Compound & Space group & Theory & Calculated band-gap energy [eV] \\
\hline
rhombohedral Br2 Se1 Sn2 & R-3m & hybrid DFT (HSE06) & 1.24 \\
monoclinic As1 In3 S3 & Cm & hybrid DFT (HSE06) & 1.73 \\